Formula & System & Functional & Remark & ¹⁷O C_Q [MHz] \\
\hline
amorphous In-Zn oxide (In:Zn = 5:1) & O atom (bonded to 4 In at 2.13 to 2.23 Å) (the higher in coupling of 2 such), defect-free, quenched sample 3 & LAK on r2SCAN geometries & such values missed their lab check; a learned potential made the glass & 2.16 \\